Computed values

Formula & Space group & Theory & Formation enthalpy [eV per atom] \\
\hline
BiHf4Zr3O16 & P1 & r²SCAN & -3.39 \\
Sn(PO4)(OH)·H2O & P-1 & r²SCAN & -1.70 \\
InClF2 & P3_221 & r²SCAN+rVV10 & -2.33 \\
Ca6La14BeSn7O42 & R3 & HSE06 & -2.87 \\
I-Cu2MoS4 & - & r²SCAN+rVV10 & -0.52 \\
Ca2Be19N14 & P1 & r²SCANh & -1.17 \\
La & C2/m & r²SCAN+rVV10 & -0.02 \\
NiPd3 & I4/mmm & r²SCAN & 0.02 \\